Simulation summary

| compound | system | method | remark | result |
|---|---|---|---|---|
| aqueous cleavage of the Si-N bond of Si(NH2)2F-NHSiH3 (a cluster model of silicon nitride) by water (helped by acetic acid) | explicit solvation by 3 further H2O, 1 mol dm⁻³ etchant, associative mechanism as an alternative to the lowest route found | ωB97M-V/SMD//B3LYP-D4 | this method missed its lab check; ωB97M-V's Si-N barriers are far below those from measured etch rates | Gibbs free energy barrier at 25 °C (largest rise from the reactants or any preceding minimum) 34.1 kJ mol⁻¹ |
| tBuCOOH adsorbed on bare Cu(111) | 1.14 intact molecules per nm² | rev-vdW-DF2 | the same calculation in r2SCAN+rVV10 missed its lab check | adsorption energy, defined as E(adsorbate/surface) − E(surface) − E(free adsorbate) -0.62 eV |